Crystal  Space group  Functional  Result
K4InIBr4  I4/m, no. 87  PBEsol  elastic constant C44 4.09 GPa; highest zone-centre vibration of the computed cell 127.8 cm⁻¹; energy of mixing from K4InBr5 and K4InI5 in the I4/m structure 3.433 meV/atom; Poisson's ratio (Hill average) 0.298; longitudinal speed of sound in a polycrystal 2.790 km/s; transverse speed of sound in a polycrystal 1.496 km/s
MoSi5Sn6  P3m1, no. 156  MACE-MPA-0 (machine-learned potential)  elastic constant C44 14.20 GPa; Poisson's ratio (Hill average) 0.367; longitudinal speed of sound in a polycrystal 4.392 km/s; transverse speed of sound in a polycrystal 2.013 km/s; elastic Debye temperature 223.3 K